Computed values

Task: estimate the DFT-HSE06 result for a Ge dangling bond (backed by three Ge) near the interface of Al2O3 on Ge(001) (0.7 Å into the Ge from interface 1, the upper (001) face of Ge against Al2O3, total charge 0, reaction: Ge-H → H in one of that atom's back bonds) (remark: one path at one site in one model; not checked against measurements).
Answer: reaction energy (final less initial state) 0.56 eV

Task: estimate the HISS result for a Ge dangling bond backed by two Si and one Ge near the interface of SiO2 on relaxed Si0.5Ge0.5(001) (0.5 Å into the Si0.5Ge0.5 from interface 2, total charge 0, reaction: Ge• + HCl → Ge-Cl + H) (remark: one path at one site in one model; the released atom ends up bonded, not free; not checked against measurements).
Answer: reaction energy (final less initial state) -0.62 eV

Q: What does DFT-HSE06 give for near-interface V_O, SiO2 on the polar faces of GaN (3.0 Å into the amorphous SiO2 from interface 1, the Ga face, (0001), of GaN against SiO2, total charge 0, reaction: among the atoms of Si-Si + a free H atom, a step that breaks Ga-O and forms Si-H) (remark: one path at one site in one model; the start was held apart, and is no minimum; not checked against measurements)?
A: The reaction energy (final less initial state) is -0.65 eV.

Task: estimate the DFT-HSE06 result for normal Si-O bond near the interface of a-HfO2 on a-SiO2 (1.3 Å into the amorphous SiO2 from interface 1, total charge 0, reaction: among the atoms of Si-O + NH3, a step that breaks Hf-O, Hf-O, Si-O, Si-N and N-H and forms Si-N and O-H) (remark: one path at one site in one model; may include a change elsewhere in the stack; not checked against measurements).
Answer: reaction energy (final less initial state) 0.41 eV

Task: estimate the DFT-HSE06 result for •Si≡(Ge,O,Si) dangling bond near the interface of the HfO2/SiO2/Si0.5Ge0.5(001) stack with the Si0.5Ge0.5 strained to Si (0.7 Å into the Si0.5Ge0.5 from interface 1, the upper (001) face of Si0.5Ge0.5 against SiO2, total charge 0, reaction: among the atoms of Si• + H2S, a step that breaks Ge-Si, Hf-S and S-H and forms Si-H and Si-S) (remark: one path at one site in one model; not checked against measurements).
Answer: reaction energy (final less initial state) 0.11 eV

Q: What does DFT-HSE06 give for an O_3≡Si• defect near the SiO2/Si(001) interface (model 2) (2.6 Å into the amorphous SiO2 from interface 1, total charge 0, reaction: Si-H + H2S → Si-SH + H2) (remark: one path at one site in one model; not checked against measurements)?
A: The reaction energy (final less initial state) is 0.24 eV.

Q: What does HISS give for V_O defect in the interface region of HfO2 on Si(001) (6.5 Å into the amorphous HfO2 from interface 1, the upper (001) face of Si against HfO2, total charge 0, reaction: the O vacancy + H2 → 2 H on its cations) (remark: one path at one site in one model; the start was held apart, and is no minimum; the H2 is bound to the site; not checked against measurements)?
A: The reaction energy (final less initial state) is -2.20 eV.